Calculated properties

formula; space group; system; method; remark; result
hexagonal tantalum boride (TaB₂); P6/mmm; interstitial Ge atom (Geᵢ); PBEsol on r2SCAN geometries; "not checked against measurements; it pushes an atom of B off its site"; solution energy (against bulk Ge) 9.83 eV
hexagonal Zr; P6₃/mmc; interstitial C atom (Cᵢ), most favorable site, C 6-fold coordinated to Zr, μ_C referenced to CH₄ consumed and H₂ formed; PBEsol on rescaled r2SCAN geometries; the same calculation in r2SCAN missed its lab check on heats of solution; "solution energy (without zero-point energy) -0.40 eV; solution energy (with zero-point energy from r2SCAN) -0.95 eV"
cubic molybdenum silicide (Mo₃Si); Pm3̄n; Cu substituting for Mo (Cu_Mo); optB86b-vdW on r2SCAN geometries; not checked against measurements; solution energy (against bulk Cu and bulk Mo) 1.89 eV
cubic RhAl intermetallic; Pm3̄m; Sb substituting for Rh (Sb_Rh), chemical potentials bounded by the elemental phases or spontaneous vacancy formation, competing compounds not considered; PBEsol on r2SCAN geometries; "not checked against measurements; may not be converged with the cell's size"; "solution energy (Rh-rich, Sb from bulk Sb) 5.19 eV; solution energy (Al-rich, Sb from bulk Sb) 3.25 eV"
OsAl; Pm-3m; Rh on Os's site; r2SCAN meta-GGA; not checked against measurements; solution energy (against bulk Rh and bulk Os) -1.45 eV
a-Si:H (10% H, H₁₂Si₁₀₈ cell); -; one Kr atom, most stable site in a single supercell, center 2.48 Å from the nearest unperturbed host atom, shortest guest–host distance d(Kr–H) = 2.69 Å; r2SCAN on r2SCAN+rVV10 geometries; "not checked against measurements; a learned potential made the glass"; solution energy (from the free gas, negative if bound) 0.17 eV
tetragonal CuAl₂ intermetallic; I4/mcm; Nb substituting for Al (Nb_Al), chemical potentials bounded by the elemental phases or spontaneous vacancy formation, competing compounds not considered; optB86b-vdW on r2SCAN geometries; not checked against measurements; "solution energy (Cu-rich, Nb from bulk Nb) 0.06 eV; solution energy (Al-rich, Nb from bulk Nb) 0.30 eV"
hexagonal tungsten carbide (WC); P6̄m2; interstitial Br atom (Brᵢ), most stable configuration, Br on the site of a displaced C atom, 6 W and 9 C neighboring Br, host C left off lattice positions, Br from HBr with H₂ evolution; r2SCAN meta-GGA; "not checked against measurements; the small cell strains the interstitial, raising its energy"; "solution energy (without zero-point energy) 11.38 eV; solution energy (with zero-point energy) 11.41 eV"
cubic AuAl₂ intermetallic; Fm3̄m; Fe substituting for Al (Fe_Al), chemical potentials bounded by the elemental phases or spontaneous vacancy formation, competing compounds not considered; RPBE on r2SCAN geometries; not checked against measurements; "solution energy (Au-rich, Fe from bulk Fe) 0.85 eV; solution energy (Al-rich, Fe from bulk Fe) 1.48 eV"
interstitial Mg in amorphous Ga₂O₃; -; q = +2 e, Fermi level in mid-gap, arithmetic mean over the global-minimum sites of the cells; r2SCAN meta-GGA; "not checked against measurements; a learned potential made the glass"; "solution energy (against bulk Mg) -4.97 eV; solution energy (against a free Mg atom) -6.68 eV"
amorphous SiO₂ containing one OH for every six silicon atoms (simulated as Si₃₆O₇₅H₆); -; one NO molecule, most stable site in a single supercell, center 3.14 Å from the nearest unperturbed host atom, shortest guest–host distance d(N–H) = 2.10 Å; PBE0-D3(BJ) on r2SCAN+rVV10 geometries; "not checked against measurements; the glass is a bond-switching model; the search can miss sites where the gas takes an electron or reacts"; solution energy (from the free gas, negative if bound) -0.32 eV
hexagonal vanadium nitride (VN); P6̄m2; La substituting for vanadium (La_V); optB86b-vdW on r2SCAN geometries; not checked against measurements; solution energy (against bulk La and bulk V) 7.19 eV
an extra Rh atom in amorphous GeO2; -; charge +3, Fermi level at mid-gap, mean over cells' lowest sites; r2SCAN+rVV10 on r2SCAN geometries; "not checked against measurements; a learned potential made the glass"; "solution energy (against bulk Rh) 4.01 eV; solution energy (against a free Rh atom) -1.78 eV"
TiAl; P4/mmm; Cl trapped at a vacancy of Al, Cl next to 4 Ti and 4 Al, including the vacancy's formation, Cl taken from Cl2 gas, removed Al referred to the pure element; PBEsol on rescaled r2SCAN geometries; "not checked against measurements; run without spin, though r2SCAN would give the crystal moments"; "solution energy (without zero-point energy) 1.19 eV; solution energy (with zero-point energy from r2SCAN) 1.22 eV"
NbB2; P6/mmm; Ni on B's site; optB86b-vdW on r2SCAN geometries; not checked against measurements; solution energy (against bulk Ni and bulk B) 0.04 eV
single Rh impurity atom in glassy SiO₂ with 1 OH group to 6 Si; -; q = +3 e, Fermi level in mid-gap, arithmetic mean over the global-minimum sites of the cells; r2SCAN meta-GGA; "not checked against measurements; the glass is a bond-switching model"; "solution energy (against bulk Rh) 9.65 eV; solution energy (against a free Rh atom) 4.24 eV"